First-principles data

When B_Si–H complex near the SiO2/Si(001) interface (model 3) (3.5 Å into the Si from interface 1) is calculated with HSE06 (remark: one site in one model; one charge is only metastable; its depth differs with its charge; this method missed its lab check), the transition level above valence band of Si (-1/-2) is 1.48 eV. When a near-interface Si vacancy in Al2O3/Si(001) (1.8 Å into the Si from interface 2, the lower (001) face of Si against Al2O3, at a site bonded to 4 Si) is calculated with HISS (remark: one site in one model; a metastable level in HSE06; includes a wider rearrangement of the stack; not converged with the cell's size; the same calculation in HSE06 missed its lab check), the transition level above valence band of Si (+2/+1) is 0.57 eV. We ran TASK on an ordinary Si-Si bond with one extra Cl, near the interface of Si4O5N2 with Si(001) (1.0 Å into the Si from interface 1) (remark: one site in one model; one charge is only metastable; the passivant doesn't stay bonded at the defect; the defect moves or rebonds away from this site; its rebonding leaves an atom further out short of a bond; the same calculation in HSE06 missed its lab check) and found that its transition level above valence band of Si (0/-1) is -0.04 eV. When an O vacancy with 2 N in place of 2 O beside it near the interface of HfO2 on Si(001) (0.3 Å into the amorphous HfO2 from interface 1, the upper (001) face of Si against HfO2) is calculated with HSE06 (remark: one site in one model; a metastable level; includes a wider rearrangement of the stack; its rebonding leaves an atom further out short of a bond; this method missed its lab check), the transition level above valence band of Si (-1/-2) is 0.89 eV. We ran TASK on interstitial H in the HfSiO4/Si(001) interface region (0.6 Å into the Si from interface 1, the upper (001) face of Si against HfSiO4, bonded to 1 O at charge +1, bonded to 2 Hf at charge -1) (remark: one site in one model; one charge is only metastable; its depth differs with its charge; the same calculation in HSE06 missed its lab check) and found that its transition level above valence band of Si (+1/0) is 1.41 eV and its transition level above valence band of Si (0/-1) is -0.06 eV.